First-principles data

When the gas-phase dissociative ionization e⁻ + IrCp(C2H4) → IrCp + C2H4⁺ + 2 e⁻ is calculated with r²SCAN-D4//ωB97X-D3(BJ) (remark: not checked against measurements), the thermochemical threshold energy at 0 K is 13.16 eV. We ran PBE0-D3(BJ)//ωB97X-D3(BJ) on the gas-phase dissociative ionization e⁻ + GaMe2(OEt) → GaMe2 + OEt⁺ (rearranged) + 2 e⁻ (remark: not checked against measurements) and found that its thermochemical threshold energy at 0 K is 10.24 eV. We ran B2GP-PLYP-D3(BJ)//ωB97X-D3(BJ) on the gas-phase dissociative ionization e⁻ + ZnEt(OSiH3) → Zn(OSiH3)⁺ + C2H5 + 2 e⁻ (remark: not checked against measurements) and found that its thermochemical threshold energy at 0 K is 11.67 eV. We ran B2GP-PLYP-D3(BJ)//ωB97X-D3(BJ) on the electron-induced dipolar dissociation of gaseous MoClBr$_{2}$ into Cl⁻ and MoBr$_{2}$⁺ (remark: not checked against measurements) and found that its thermochemical threshold energy at 0 K is 8.79 eV. When the gas-phase dissociative ionization e⁻ + AlCl3(NHMe2) → AlCl3 + HNMe2⁺ + 2 e⁻ is calculated with PBE0-D3(BJ)//ωB97X-D3(BJ) (remark: not checked against measurements), the thermochemical threshold energy at 0 K is 9.90 eV. When the gas-phase dissociative ionization e⁻ + SO2Cl → SO2 + Cl⁺ + 2 e⁻ is calculated with ωB97M-V//ωB97X-D3(BJ) (remark: not checked against measurements), the thermochemical threshold energy at 0 K is 13.41 eV. We ran PBE0-D3(BJ)//ωB97X-D3(BJ) on the electron-induced dipolar dissociation of gaseous RuOF into F⁻ and RuO⁺ (remark: not checked against measurements; a ground state's spin is unsure) and found that its thermochemical threshold energy at 0 K is 10.00 eV. We ran r²SCAN-D4//ωB97X-D3(BJ) on the gas-phase dissociative electron attachment e⁻ + IrMe3 → IrMe2⁻ + CH3 (remark: not checked against measurements; a ground state's spin is unsure) and found that its thermochemical threshold energy at 0 K is 1.64 eV.